Calculated properties

- the reaction Al(CH3CH(CH2)CH3)(CH2CHCH2)* → Al(CH2CHCH2)* + CH3CH(CH2)CH3* on Al-terminated NiAl(100): RPBE//rev-vdW-DF2 activation barrier relative to the adsorbed reactant 1.39 eV
- Pca2_1 HfO2 (011) slab in vacuum (8 cation layers), polar c axis, coverage of 3 HF per 37 Å² on each face: one-shot HSE06 on r²SCAN+rVV10 orbitals and geometries (remark: not checked against measurements; the bare film is only metastable; sensitive to the arrangement of H) change in ionization potential relative to the bare film (from the bulk VBM, averaged over both surfaces) 1.33 eV
- the reaction Ru(PF3)3* → Ru(PF3)2* + PF3* on Al/Ru-terminated RuAl(110): optB88-vdW//rev-vdW-DF2 (remark: the same calculation in rev-vdW-DF2 missed its lab check) activation barrier relative to the adsorbed reactant 0.14 eV
- bare β-Si3N4(0001), C atom (in C6H17N2Si; bonded to 3 H and N; C-N 1.50 Å; one of 3 alike) of reacted SiMe2(NMe2)2 (split into C6H17N2Si (on N and Si) and H (on N)), coverage 0.67 per nm²: HSE06 ΔSCF on r²SCAN+rVV10 geometries (remark: not checked against measurements; the surface is metastable, as it has a lower form; other products may be lower) ΔBE(C 1s) relative to C bonded to 3 H and 1 N in Me2Si(NMe2)2(g) 0.63 eV
- antipolar orthorhombic (Pbca) ZrO2 with Ba on 3.12% of the cation sites and Nb on 6.25% of the cation sites, stress-free, one quasi-random Zr29Nb2BaO64 cell: r²SCAN+rVV10 (remark: not checked against measurements) computed band gap E_g (counting any defect levels) 3.22 eV
- Nb3Al (Pm-3n, no. 223), freestanding 0.45-nm-diameter nanowire oriented along the [111] direction, Al2Nb6 per period, 8 atoms in total: PBEsol on rescaled r²SCAN geometries (remark: partly reconstructed from the ideal cut; functionals differ widely on its moments) Fermi-level DOS per atom 0.548 states/(eV atom)
- gaseous V(NtBu)F3, name: (tert-butylimido)trifluorovanadium: B2GP-PLYP-D3(BJ)//ωB97X-D3(BJ) (remark: not checked against measurements; the double hybrid and the other functionals disagree; spin-contaminated) vertical ionization potential 12.03 eV
- gaseous GaMe2(iPr-amd), name: (N,N'-diisopropylacetamidinato)dimethylgallium: binary-encounter-Bethe (BEB) theory on Hartree-Fock orbitals with an ωB97M-V threshold (remark: this method missed its lab check) peak total electron-impact ionisation cross-section 32.8 Å²
- SiH3CH2CHCH2(ads) → CH2CHCH2(ads) + SiH3(ads) on NiSi(010) (Ni–Si termination, axis order b < a < c): harmonic transition-state theory on r²SCAN+rVV10//rev-vdW-DF2 (remark: the same calculation in rev-vdW-DF2 missed its lab check on barriers; a pose with a barely broken bond is lower; a much lower path may exist) log₁₀(k_−1/s⁻¹), reverse step, per site with θ = 1 for each reacting adsorbate, T = 300 °C 1.1
- reaction Mo(CH2CHCH2)Cp(CO)2* + O* → Mo(CH2CHCH2)(CO)2* + cyclo[CH(O)CHCHCHCH]* on Mo(111): harmonic transition-state theory on r²SCAN+rVV10//rev-vdW-DF2 (remark: the same calculation in rev-vdW-DF2 missed its lab check on barriers; the barrier may be far too high, as the path may not begin at the reactant's lowest pose; only an estimate, as no saddle converged) log10 of the forward rate constant in site⁻¹ s⁻¹ at 200 °C and unit coverages -8.9, log10 of the forward rate constant in site⁻¹ s⁻¹ at 300 °C and unit coverages -4.9, log10 of the forward rate constant in site⁻¹ s⁻¹ at 400 °C and unit coverages -2.1, log₁₀(k_−1/s⁻¹), reverse step, per site with θ = 1 for each reacting adsorbate, T = 300 °C -1.2
- second transition state in the aqueous cleavage of the Si-C bond of SiF3-C≡CH (a cluster model of a low-k film, as made or after a plasma) by OH⁻, 3 further explicit waters, etchant at 1 mol/L, associative path; at this point: Si-C breaks: ωB97M-V/SMD//B3LYP-D4 Wiberg bond order (WBO) of the silicon–carbon bond to the leaving group 0.12, q_IAO(central Si) 2.07 e, charge of the departing C atom in the intrinsic atomic orbital basis -0.54 e
- zinc-blende InP (F-43m), B on In's site next to interstitial H, charge +1, C3v symmetry, local vibrational mode: the 7th highest of 10, mostly of atoms other than the defect's H and B, 2-fold degenerate, in a phonon gap: r2SCAN (remark: its lab check passed, but had no case like this) mode frequency (harmonic) 253 cm⁻¹
- sublimation Ga2(C4H11OSi)2(CH2SiMe3)4(s) → Ga2(C4H11OSi)2(CH2SiMe3)4(g) (C4H11OSi has SMILES C[Si](C)(C)C[O-], CH2SiMe3 has SMILES C[Si](C)(C)[CH2-]), molecular crystal, sp. gr. P-1, Z(primitive) = 2: rev-vdW-DF2 (remark: this method missed its lab check on differences between like compounds; this functional's sublimation energies depend on the pseudopotentials) static sublimation energy without vibrational contributions 169.4 kJ mol⁻¹, sublimation enthalpy ΔH_sub at 298 K 165.8 kJ mol⁻¹, ΔE (crystal → unrelaxed gas-phase molecules) 176.7 kJ mol⁻¹, energy of the gas-phase optimised molecule relative to the isolated molecule in its crystal conformation -7.3 kJ mol⁻¹
- the aqueous cleavage of the Ga-N bond of GaCl2(H2O)-NHGa(OH)2(H2O) (a cluster model of GaN) by F⁻, 3 further explicit waters, etchant at 1 mol/L, a path on which the metal first binds the new group: PBE0-D3(BJ)/SMD//B3LYP-D4 (remark: this method missed its lab check; includes the metal's uptake of water; the metal may hold too few waters; forms with a further bridge, which can be much lower, were left out) Gibbs free energy of association of the separated reactants into the reactant complex at 25 °C -1.7 kJ mol⁻¹, G(TS1) − ΣG(isolated reactants) at 25 °C (Ga–F bond formation and 2 H transfers) 19.1 kJ mol⁻¹, ΔG(INT) relative to isolated reactants (bond unbroken, new metal-bound group other than H₂O, T = 25 °C) -8.4 kJ mol⁻¹, Gibbs energy at 25 °C of the second transition state, where the gallium–nitrogen bond breaks, referenced to infinitely separated reactants 48.6 kJ mol⁻¹, free energy of the product complex with respect to the isolated reactants at 25 °C -30.9 kJ mol⁻¹
- amorphous In-Zn-O with In:Zn = 1:5, O atom (bonded to 4 Zn; 2.66 Å from the defect) at interstitial H (charge +1; as a hydroxyl; nearest metals Zn at 2.4 Å, Zn at 2.4 Å, Zn at 2.5 Å, In at 2.7 Å and Zn at 2.7 Å): HSE06 on r²SCAN geometries (remark: such values missed their lab check; a learned potential made the glass) electric quadrupole coupling constant C_Q of the O-17 nucleus 2.62 MHz
- InGaZnO4 (P2/m), vanadium (V, which isn't a vacancy) on Ga's site, Ga and Zn ordered in rows, charge 0, spin 1, about Cs symmetry, nucleus: O with 1 Ga at 1.88 Å, 1 V at 1.93 Å and 1 Zn at 2.00 Å, 1.93 Å from the atom with the most spin, mean of 2 alike: HSE06 ¹⁷O A-tensor eigenvalue of smallest magnitude -1.44 MHz, principal component of A(¹⁷O) with the second-largest magnitude 4.73 MHz, principal component of A(¹⁷O) with the largest absolute value 6.07 MHz, A_iso^core(¹⁷O) 0.43 MHz
- ZnO, defect pair of Zn-site Cu and Zn-site Ga (Cu(Zn)–Ga(Zn)), ground-state configuration in each charge state: HSE06 (remark: not checked against measurements) relaxation volume in charge state +1 with the Fermi level at the valence band maximum 0.7 Å^3, trace of the relaxation volume tensor for q = +1, E_F at the CBM 3.3 Å^3, formation energy shift per percent of tensile biaxial (001) strain, q = +1, at E_F = E_V -48 meV/%, strain sensitivity of the defect formation energy under [100] uniaxial tensile stress, signed minimum over orientations (q = +1, Fermi level at VBM) -25 meV/%, upper limit over orientations of the formation energy vs. tensile strain slope, uniaxial stress along [100], charge +1, Fermi energy at the valence band edge -6 meV/%
- SiI2N(CH3)2 adsorbate on a Mo/Si-terminated (110) slab of tetragonal MoSi2: rev-vdW-DF2 (remark: an adsorbate has partly split; some starts fell apart, so it may be short-lived) closest Si(ads)–Mo(surf) contact 2.46 Å, d_min(Si_ads-Si_surf) 2.92 Å, closest I(ads)–Mo(surf) contact 2.88 Å, longest intra-adsorbate C-N bond length 1.46 Å, adsorbate N–Si bond length 1.71 Å, longest intra-adsorbate Si-I bond length 2.95 Å
- Si(001) with an overlayer of HfO2, O atom (bonded to 2 Hf at 1.94 to 1.96 Å with an angle of 136°; 2.5 Å from the defect's centre; 7.0 Å into the amorphous HfO2 from the other interface) at an O vacancy (charge +2; 6.6 Å into the amorphous HfO2 from the interface) in a stack: HSE06 (remark: one small model of the interface) net charge on O from ground-state IAO population analysis -0.73 e
- organosilicate glass (SiCOH) with CH3/Si = 1/3 (Si30C10O55H30 model), reaction Si-CH3 + CH3OH → Si-OCH3 + CH4 of one molecule with one Si-CH3 bond, in the cleavage product of one 1.83 Å bond selected for a low-lying TS, attacked Si originally coordinated to 3 O and 1 C, departing C to 3 H and 1 Si at 108°, 112° and 113° relative to that bond: r²SCAN+rVV10 (remark: the glass is a bond-switching model) distance between the attacked Si and the O of the molecule 1.62 Å
- monolayer TiOBr2 (NbOI2 type), in a form with the cell's two metals shifted opposite ways, on the polar form's lattice: LDA (remark: not checked against measurements) relative energy (polar phase set to zero) 4.68 meV per 8-atom cell
- (0001) face of α-quartz SiO2 with 9.7 geminal silanols per nm², after 9.7 OH per nm² were substituted by Cl, reaction OH(surface) + HCl(g) → Cl(surface) + H2O(g), surface unit cell of 1.44 nm²: HSE06//r²SCAN+rVV10 (remark: not checked against measurements; a rebuilt layer, which a real surface needn't reach) mean differential reaction energy over the range from zero to this coverage 0.45 eV, incremental reaction energy, averaged from 6.3 per nm² up to this coverage 0.46 eV
- α-Al2O3 (R-3c), C on O's site next to N on O's site, charge +2, C1 symmetry, local vibrational mode: the 2nd highest of 2: RPBE at r²SCAN's lattice (remark: its lab check passed, but had no case like this; may lie within the host's longitudinal optical band) mode frequency (harmonic) 886 cm⁻¹
- AlN, defect pair of Al-site Be and Al-site Mg (Be(Al)–Mg(Al)), charge -1, spin 1/2, about Cs symmetry, nucleus: N with 3 Al at 1.84 to 1.87 Å and 1 Mg at 2.01 Å, 3.38 Å from the atom with the most spin, mean of 2 alike: PBEsol on HSE06 geometries ¹⁴N isotropic hyperfine coupling constant 0.96 MHz, ¹⁴N anisotropic hyperfine constant b (A∥ = a + 2b) 1.83 MHz, ∫(ρ↑ − ρ↓) dV over the atom's Voronoi cell 0.036 electrons